DFT results

At the transition-state theory with Eckart tunneling on PW6B95-D3(BJ)//ωB97X-D3(BJ) level, the addition reaction WOF4 + SiH2Cl2 → W(SiH2ClO)ClF4 in the gas phase (remark: not checked against measurements; may be far slower at low pressure) shows a base-10 logarithm of the limiting high-pressure rate constant k_∞ in cm³ molecule⁻¹ s⁻¹ at 100 °C of -25.1, a base-10 logarithm of the limiting high-pressure rate constant k_∞ in cm³ molecule⁻¹ s⁻¹ at 200 °C of -22.9, a base-10 logarithm of the limiting high-pressure rate constant k_∞ in cm³ molecule⁻¹ s⁻¹ at 300 °C of -21.5 and a base-10 logarithm of the limiting high-pressure rate constant k_∞ in cm³ molecule⁻¹ s⁻¹ at 400 °C of -20.4.
According to transition-state theory with Eckart tunneling on PW6B95-D3(BJ)//ωB97X-D3(BJ), the gas-phase reaction Al(CH3CH(CH3)O)(CH3)2 + Si(OH)(OSiH3)3 → Al(OSi(OSiH3)3)(CH3CH(CH3)O)(CH3) + CH4 (second reactant: a molecular model of a lone silanol; surface modeled: silica) (remark: not checked against measurements; overstated, as the saddle lies below the reactants) has a base-10 logarithm of the limiting high-pressure rate constant k_∞ in cm³ molecule⁻¹ s⁻¹ at 100 °C of -13.2, a base-10 logarithm of the limiting high-pressure rate constant k_∞ in cm³ molecule⁻¹ s⁻¹ at 200 °C of -14.4, a base-10 logarithm of the limiting high-pressure rate constant k_∞ in cm³ molecule⁻¹ s⁻¹ at 300 °C of -15.1 and a base-10 logarithm of the limiting high-pressure rate constant k_∞ in cm³ molecule⁻¹ s⁻¹ at 400 °C of -15.5.
According to transition-state theory with Eckart tunneling on CCSD(T)//ωB97X-D3(BJ), the homogeneous gas reaction TiF4 + SiH3 → TiF3 + SiH3F (abstraction route) (remark: not checked against measurements; its basis overbinds saddles with such heavy atoms, so the barrier is probably too low) has a base-10 logarithm of the limiting high-pressure rate constant k_∞ in cm³ molecule⁻¹ s⁻¹ at 100 °C of -17.6, a base-10 logarithm of the limiting high-pressure rate constant k_∞ in cm³ molecule⁻¹ s⁻¹ at 200 °C of -16.5, a base-10 logarithm of the limiting high-pressure rate constant k_∞ in cm³ molecule⁻¹ s⁻¹ at 300 °C of -15.7 and a base-10 logarithm of the limiting high-pressure rate constant k_∞ in cm³ molecule⁻¹ s⁻¹ at 400 °C of -15.1.
According to transition-state theory with Eckart tunneling on ωB97M-V//ωB97X-D3(BJ), the gas-phase ligand-exchange reaction Al(CH3)2Cl + SiH2Cl2 → Al(CH3)Cl2 + SiH2ClCH3 (remark: not checked against measurements) has a base-10 logarithm of the limiting high-pressure rate constant k_∞ in cm³ molecule⁻¹ s⁻¹ at 100 °C of -26.3, a base-10 logarithm of the limiting high-pressure rate constant k_∞ in cm³ molecule⁻¹ s⁻¹ at 200 °C of -24.0, a base-10 logarithm of the limiting high-pressure rate constant k_∞ in cm³ molecule⁻¹ s⁻¹ at 300 °C of -22.4 and a base-10 logarithm of the limiting high-pressure rate constant k_∞ in cm³ molecule⁻¹ s⁻¹ at 400 °C of -21.3.
According to transition-state theory with Eckart tunneling on ωB97M-V//ωB97X-D3(BJ), the gas-phase ligand-exchange reaction SiCl(CH3)3 + Al(CH3)3 → Si(CH3)4 + Al(CH3)2Cl (remark: not checked against measurements) has a base-10 logarithm of the limiting high-pressure rate constant k_∞ in cm³ molecule⁻¹ s⁻¹ at 100 °C of -28.6, a base-10 logarithm of the limiting high-pressure rate constant k_∞ in cm³ molecule⁻¹ s⁻¹ at 200 °C of -25.8, a base-10 logarithm of the limiting high-pressure rate constant k_∞ in cm³ molecule⁻¹ s⁻¹ at 300 °C of -24.0 and a base-10 logarithm of the limiting high-pressure rate constant k_∞ in cm³ molecule⁻¹ s⁻¹ at 400 °C of -22.6.
According to transition-state theory with Eckart tunneling on r2SCAN-D4//ωB97X-D3(BJ), the gas-phase metathesis of SiH3N(CH3)2 with Al(CH3)3 yielding SiH2(CH3)(N(CH3)2) and AlH(CH3)2 (remark: not checked against measurements) has a base-10 logarithm of the limiting high-pressure rate constant k_∞ in cm³ molecule⁻¹ s⁻¹ at 100 °C of -22.0, a base-10 logarithm of the limiting high-pressure rate constant k_∞ in cm³ molecule⁻¹ s⁻¹ at 200 °C of -20.7, a base-10 logarithm of the limiting high-pressure rate constant k_∞ in cm³ molecule⁻¹ s⁻¹ at 300 °C of -19.8 and a base-10 logarithm of the limiting high-pressure rate constant k_∞ in cm³ molecule⁻¹ s⁻¹ at 400 °C of -19.2.
According to transition-state theory with Eckart tunneling on PBE0-D3(BJ)//ωB97X-D3(BJ), the addition reaction MoO2I2 + HI → MoO(OH)I3 in the gas phase (remark: not checked against measurements; part of the path wasn't followed, so the barrier may be higher; may be far slower at low pressure) has a base-10 logarithm of the limiting high-pressure rate constant k_∞ in cm³ molecule⁻¹ s⁻¹ at 100 °C of -19.6, a base-10 logarithm of the limiting high-pressure rate constant k_∞ in cm³ molecule⁻¹ s⁻¹ at 200 °C of -18.4, a base-10 logarithm of the limiting high-pressure rate constant k_∞ in cm³ molecule⁻¹ s⁻¹ at 300 °C of -17.6 and a base-10 logarithm of the limiting high-pressure rate constant k_∞ in cm³ molecule⁻¹ s⁻¹ at 400 °C of -17.0.
At the transition-state theory with Eckart tunneling on ωB97M-V//ωB97X-D3(BJ) level, the gas-phase protolysis MoOCl4 + HN(CH3)2 → MoO(N(CH3)2)Cl3 + HCl (remark: this method missed its lab check on rates) shows a base-10 logarithm of the limiting high-pressure rate constant k_∞ in cm³ molecule⁻¹ s⁻¹ at 100 °C of -18.5, a base-10 logarithm of the limiting high-pressure rate constant k_∞ in cm³ molecule⁻¹ s⁻¹ at 200 °C of -17.7, a base-10 logarithm of the limiting high-pressure rate constant k_∞ in cm³ molecule⁻¹ s⁻¹ at 300 °C of -17.1 and a base-10 logarithm of the limiting high-pressure rate constant k_∞ in cm³ molecule⁻¹ s⁻¹ at 400 °C of -16.7.